Formula & Case & Method & Remark & Result \\
\hline
nickel cluster (n = 5) on a monolayer WSe$_{2}$ support & putative global minimum, unreacted with the surface & r²SCAN+rVV10 & this method missed its lab check; rests on an intact structure that is metastable against reacting with the surface & binding energy per atom against isolated adatoms (positive if bound) 0.24 eV; energy to detach one atom as an isolated adatom 0.58 eV; energy per atom relative to the bulk metal 2.01 eV; binding energy per atom against free atoms (positive if bound) 2.83 eV; energy to split into adsorbed clusters of 3 and 2 atoms 0.71 eV \\
a 5-atom Ag cluster on Si(111), with one CH3 on each top Si atom & lowest form found, unreacted with the surface & DFT (PBEsol) & the same calculation in r2SCAN+rVV10 missed its lab check; the program warned about an electronic state & binding energy per atom against isolated adatoms (positive if bound) 1.38 eV; energy to detach one atom as an isolated adatom 1.63 eV; energy per atom relative to the bulk metal 1.57 eV; binding energy per atom against free atoms (positive if bound) 1.52 eV; energy to split into adsorbed clusters of 3 and 2 atoms 1.79 eV \\
iridium cluster (n = 6) on a monolayer MoS$_{2}$ support & putative global minimum, unreacted with the surface & DFT (PBEsol) & the same calculation in r2SCAN+rVV10 missed its lab check & binding energy per atom against isolated adatoms (positive if bound) 1.51 eV; energy per atom relative to the bulk metal 2.78 eV; binding energy per atom against free atoms (positive if bound) 5.59 eV \\
Pt ad-cluster of 2 atoms on Ag(111) & putative global minimum, unreacted with the surface & r²SCAN+rVV10 & this method missed its lab check & binding energy per atom against isolated adatoms (positive if bound) 0.36 eV; energy to detach one atom as an isolated adatom 0.71 eV; energy per atom relative to the bulk metal 1.71 eV; binding energy per atom against free atoms (positive if bound) 4.40 eV \\
tantalum cluster (n = 5) on a monolayer WS$_{2}$ support & putative global minimum, unreacted with the surface & rev-vdW-DF2 & the same calculation in r2SCAN+rVV10 missed its lab check & binding energy per atom against isolated adatoms (positive if bound) 3.20 eV; energy per atom relative to the bulk metal 2.81 eV; binding energy per atom against free atoms (positive if bound) 5.44 eV \\
3-atom W cluster on TiN(111) terminated by a complete NH layer at the positions of the next N layer & putative global minimum, unreacted with the surface & r²SCAN+rVV10 & this method missed its lab check; rests on an intact structure that is metastable against reacting with the surface; an idealized termination & binding energy per atom against isolated adatoms (positive if bound) 0.71 eV; energy to detach one atom as an isolated adatom 1.31 eV; energy per atom relative to the bulk metal 3.53 eV; binding energy per atom against free atoms (positive if bound) 4.82 eV \\
a 4-atom Al cluster on bare InP(110) & lowest form found, unreacted with the surface & DFT (PBEsol) & the same calculation in r2SCAN+rVV10 missed its lab check; may include a change of the surface itself; rests on an intact structure that is metastable against reacting with the surface; the flat form isn't level & binding energy per atom against isolated adatoms (positive if bound) 0.43 eV; energy to detach one atom as an isolated adatom 0.81 eV; energy per atom relative to the bulk metal 0.69 eV; binding energy per atom against free atoms (positive if bound) 3.12 eV; energy to split into adsorbed clusters of 2 and 2 atoms 1.19 eV \\
Sn_4 cluster on bare TaN(100) with a distorted cubic structure of the substrate & putative global minimum, unreacted with the surface & DFT (PBEsol) & the same calculation in r2SCAN+rVV10 missed its lab check; a soft, vacancy-free slab, unlike the real crystal & binding energy per atom against isolated adatoms (positive if bound) 0.04 eV; energy to detach one atom as an isolated adatom 0.06 eV; energy to split into adsorbed clusters of 2 and 2 atoms -0.03 eV \\
Mo ad-cluster of 2 atoms on Co(0001) & putative global minimum, unreacted with the surface & r²SCAN+rVV10 & this method missed its lab check & binding energy per atom against isolated adatoms (positive if bound) 0.67 eV; energy to detach one atom as an isolated adatom 1.35 eV; energy per atom relative to the bulk metal 1.93 eV; binding energy per atom against free atoms (positive if bound) 4.06 eV \\
a 4-atom Al cluster on Ru(0001), with a full layer of H in fcc hollows & lowest form found, unreacted with the surface & r²SCAN+rVV10 & this method missed its lab check; a larger cell may hold a lower, longer shape; rests on an intact structure that is metastable against reacting with the surface & binding energy per atom against isolated adatoms (positive if bound) 0.49 eV; energy to detach one atom as an isolated adatom 0.49 eV; energy per atom relative to the bulk metal 0.24 eV; binding energy per atom against free atoms (positive if bound) 3.50 eV; energy to split into adsorbed clusters of 2 and 2 atoms 0.42 eV \\
a 6-atom Mo cluster on monolayer MoSe2 & lowest form found, unreacted with the surface & HSE06+D3(BJ)//r²SCAN+rVV10 & the same calculation in r2SCAN+rVV10 missed its lab check; rests on an intact structure that is metastable against reacting with the surface & binding energy per atom against isolated adatoms (positive if bound) 1.92 eV; binding energy per atom against free atoms (positive if bound) 3.17 eV; energy to split into adsorbed clusters of 4 and 2 atoms 4.02 eV \\
5-atom Cu cluster on the bare m-HfO$_{2}$(-111) surface & putative global minimum, unreacted with the surface & r²SCAN+rVV10 & this method missed its lab check & binding energy per atom against isolated adatoms (positive if bound) 1.14 eV; energy to detach one atom as an isolated adatom 1.51 eV; energy per atom relative to the bulk metal 1.33 eV; binding energy per atom against free atoms (positive if bound) 2.81 eV; energy to split into adsorbed clusters of 3 and 2 atoms 1.55 eV \\
a 6-atom Sb cluster on bare β-Mo2N(001) & lowest form found, unreacted with the surface & r²SCAN+rVV10 & this method missed its lab check; the slab's magnetism may be an artefact & binding energy per atom against isolated adatoms (positive if bound) -0.54 eV; binding energy per atom against free atoms (positive if bound) 4.18 eV; energy to split into adsorbed clusters of 3 and 3 atoms 0.67 eV \\
Pd ad-cluster of 3 atoms on Cu(100) & putative global minimum, unreacted with the surface & DFT (PBEsol) & the same calculation in r2SCAN+rVV10 missed its lab check & binding energy per atom against isolated adatoms (positive if bound) 0.22 eV; energy to detach one atom as an isolated adatom 0.37 eV; energy per atom relative to the bulk metal 0.31 eV; binding energy per atom against free atoms (positive if bound) 4.13 eV \\
Al_2 cluster on the bare WC(0001) surface with W as the outermost layer & putative global minimum, unreacted with the surface & RPBE & the same calculation in r2SCAN+rVV10 missed its lab check & binding energy per atom against isolated adatoms (positive if bound) 0.43 eV; energy to detach one atom as an isolated adatom 0.86 eV; energy per atom relative to the bulk metal -0.05 eV; binding energy per atom against free atoms (positive if bound) 3.21 eV \\
supported Ru cluster of 2 atoms on α-SiO$_{2}$(101) (cristobalite) with 4.9 single SiOH/nm² & putative global minimum, unreacted with the surface & HSE06+D3(BJ)//r²SCAN+rVV10 & the same calculation in r2SCAN+rVV10 missed its lab check; may include a change of the surface itself; rests on an intact structure that is metastable against reacting with the surface & binding energy per atom against isolated adatoms (positive if bound) 1.12 eV; energy to detach one atom as an isolated adatom 2.24 eV \\
2-atom Rh cluster on β-Si3N4(0001) with 6.0 Si-H and 6.0 NH per nm² & lowest-energy isomer located, incl. any surface reaction & HSE06+D3(BJ)//r²SCAN+rVV10 & the same calculation in r2SCAN+rVV10 missed its lab check; it reacts with the surface, and a lower structure may well be missing & binding energy per atom against isolated adatoms (positive if bound) 0.48 eV; binding energy per atom against free atoms (positive if bound) 3.32 eV \\
Ir_4 on α-Al$_{2}$O$_{3}$(0001) with 15.3 μ-OH per nm² (hydroxylated surface) & putative global minimum, unreacted with the surface & HSE06+D3(BJ)//r²SCAN+rVV10 & the same calculation in r2SCAN+rVV10 missed its lab check & binding energy per atom against isolated adatoms (positive if bound) 2.24 eV; binding energy per atom against free atoms (positive if bound) 3.60 eV; energy to split into adsorbed clusters of 2 and 2 atoms 3.42 eV \\
a 5-atom Co cluster on graphene & lowest form found, unreacted with the surface & DFT (PBEsol) & the same calculation in r2SCAN+rVV10 missed its lab check & binding energy per atom against isolated adatoms (positive if bound) 1.41 eV; energy to detach one atom as an isolated adatom 1.55 eV; energy per atom relative to the bulk metal 2.64 eV; binding energy per atom against free atoms (positive if bound) 3.18 eV; energy to split into adsorbed clusters of 3 and 2 atoms 2.34 eV \\
ZnO(10-10)-supported Ir_2 (clean surface, wurtzite phase) & putative global minimum, unreacted with the surface & rev-vdW-DF2 & the same calculation in r2SCAN+rVV10 missed its lab check; rests on an intact structure that is metastable against reacting with the surface & binding energy per atom against isolated adatoms (positive if bound) 1.30 eV; energy to detach one atom as an isolated adatom 2.59 eV; energy per atom relative to the bulk metal 3.54 eV; binding energy per atom against free atoms (positive if bound) 4.16 eV \\
cluster of 2 Ir atoms on a single layer of 1T-SnS$_{2}$ & lowest-energy isomer located, incl. any surface reaction & rev-vdW-DF2 & the same calculation in r2SCAN+rVV10 missed its lab check; it reacts with the surface, and a lower structure may well be missing & binding energy per atom against isolated adatoms (positive if bound) 0.73 eV; energy per atom relative to the bulk metal 0.80 eV; binding energy per atom against free atoms (positive if bound) 6.91 eV \\
Sb ad-cluster of 5 atoms on W(110) & putative global minimum, unreacted with the surface & r²SCAN+rVV10 & this method missed its lab check & binding energy per atom against isolated adatoms (positive if bound) -0.19 eV; binding energy per atom against free atoms (positive if bound) 4.74 eV; energy to split into adsorbed clusters of 3 and 2 atoms -0.22 eV \\
cluster of 2 Ir atoms on Ir(111) & putative global minimum, unreacted with the surface & DFT (PBEsol) & the same calculation in r2SCAN+rVV10 missed its lab check & binding energy per atom against isolated adatoms (positive if bound) 0.43 eV; energy to detach one atom as an isolated adatom 0.86 eV; energy per atom relative to the bulk metal 1.81 eV; binding energy per atom against free atoms (positive if bound) 6.56 eV \\
a 3-atom Ru cluster on Rh(111) & lowest form found, unreacted with the surface & r²SCAN+rVV10 & this method missed its lab check; the slab's magnetism may be an artefact; its magnetic state differs between methods & binding energy per atom against isolated adatoms (positive if bound) 0.52 eV; energy to detach one atom as an isolated adatom 1.03 eV; energy per atom relative to the bulk metal 1.56 eV; binding energy per atom against free atoms (positive if bound) 5.11 eV \\
Sn_3 on clean MgO(100) & putative global minimum, unreacted with the surface & r²SCAN+rVV10 & this method missed its lab check & binding energy per atom against isolated adatoms (positive if bound) 0.95 eV; energy to detach one atom as an isolated adatom 1.19 eV; binding energy per atom against free atoms (positive if bound) 2.47 eV \\
supported Ir_2 cluster on a (2×1)-reconstructed Si$_{0.5}$Ge$_{0.5}$(100) slab with fully H-capped dimers (one H on each of the two atoms) & lowest-energy isomer located, incl. any surface reaction & DFT (PBEsol) & the same calculation in r2SCAN+rVV10 missed its lab check; it reacts with the surface, and a lower structure may well be missing & binding energy per atom against isolated adatoms (positive if bound) 0.87 eV; energy per atom relative to the bulk metal 0.89 eV; binding energy per atom against free atoms (positive if bound) 7.49 eV \\
a 2-atom Au cluster on Al(111) & lowest form found, unreacted with the surface & r²SCAN+rVV10 & this method missed its lab check & binding energy per atom against isolated adatoms (positive if bound) 0.10 eV; energy to detach one atom as an isolated adatom 0.19 eV; energy per atom relative to the bulk metal 0.02 eV; binding energy per atom against free atoms (positive if bound) 3.79 eV \\
W_6 on clean TaC(100) & putative global minimum, unreacted with the surface & DFT (PBEsol) & the same calculation in r2SCAN+rVV10 missed its lab check; a larger cell may hold a lower, longer shape & binding energy per atom against isolated adatoms (positive if bound) 2.24 eV; energy to detach one atom as an isolated adatom 2.43 eV; energy per atom relative to the bulk metal 1.77 eV; binding energy per atom against free atoms (positive if bound) 7.37 eV; energy to split into adsorbed clusters of 4 and 2 atoms 2.19 eV; energy to split into adsorbed clusters of 3 and 3 atoms 3.79 eV \\
Sn_4 on clean AlN(10-10) & putative global minimum, unreacted with the surface & r²SCAN+rVV10 & this method missed its lab check & binding energy per atom against isolated adatoms (positive if bound) 0.62 eV; energy to detach one atom as an isolated adatom 0.92 eV; binding energy per atom against free atoms (positive if bound) 3.46 eV; energy to split into adsorbed clusters of 2 and 2 atoms 1.24 eV \\
Ir_3 cluster on the clean α-MoO$_{3}$(010) surface & putative global minimum, unreacted with the surface & rev-vdW-DF2 & the same calculation in r2SCAN+rVV10 missed its lab check & binding energy per atom against isolated adatoms (positive if bound) 0.47 eV; energy per atom relative to the bulk metal 2.69 eV; binding energy per atom against free atoms (positive if bound) 5.02 eV \\
Co_2 cluster on H-terminated 4H-SiC(0001) (one H per top-layer Si atom) & lowest-energy isomer located, incl. any surface reaction & rev-vdW-DF2 & the same calculation in r2SCAN+rVV10 missed its lab check; it reacts with the surface, and a lower structure may well be missing & binding energy per atom against isolated adatoms (positive if bound) 0.41 eV; energy per atom relative to the bulk metal 2.10 eV; binding energy per atom against free atoms (positive if bound) 3.07 eV \\
a 6-atom Ta cluster on Mo(110) & lowest form found, unreacted with the surface & r²SCAN+rVV10 & this method missed its lab check & binding energy per atom against isolated adatoms (positive if bound) 0.73 eV; energy to detach one atom as an isolated adatom 1.17 eV; energy per atom relative to the bulk metal 0.50 eV; binding energy per atom against free atoms (positive if bound) 7.81 eV; energy to split into adsorbed clusters of 4 and 2 atoms 1.20 eV; energy to split into adsorbed clusters of 3 and 3 atoms 1.36 eV \\